At the GFN1-xTB (tight binding) level, Ni₃IrSi₄ in Cc (remark: without LO-TO splitting) shows a highest optical phonon frequency at Γ of 362 cm-1. According to GGA-PBEsol, ordered Hg₀.₅Zn₀.₅Se in R3m (-1% biaxial strain in the (0001) plane) (remark: without LO-TO splitting) has a highest optical phonon frequency at Γ of 212 cm-1. According to SevenNet-l3i5 (machine-learned potential), Hf4Cr3N7 in C2/m (remark: without LO-TO splitting) has a highest optical phonon frequency at Γ of 536 cm-1. At the MACE-MPA-0 (machine-learned potential) level, PbLi₂NAs in P4/mmm (-1% biaxial strain in the (001) plane) (remark: without LO-TO splitting) shows a highest optical phonon frequency at Γ of 517 cm-1.